1. Ca2CoIr3Ga4 (P-4m2): r2SCAN DOS at the Fermi level (SOC included) 0.46 per eV per atom
2. Hf3CuAl3Ge2 (P-62m): r2SCAN DOS at the Fermi level (SOC included) 0.12 per eV per atom
3. Ce2AmN3 (Immm, No. 71): r2SCAN DOS at the Fermi level (SOC included) 1.28 per eV per atom
4. LaIrGe2 (Cmcm, No. 63): r2SCAN DOS at the Fermi level (SOC included) 0.46 per eV per atom